Formula, Symmetry, System, Theory, Remark, Net spin on the atom (in its Voronoi cell) [electrons], Net d spin on the atom (in its PAW sphere) [electrons]
monoclinic HfO2, P21/c, "S on O's site next to a vacancy of O, charge -1, spin 1/2, on the O site with 3 Hf at a mean 2.08 Å and the O site with 3 Hf at a mean 2.08 Å, about C1 symmetry, nucleus: Hf with 7 O at 2.05 to 2.24 Å, 3.49 Å from the atom with the most spin", HSE, this charge is never the stable one, 0.011, 0.011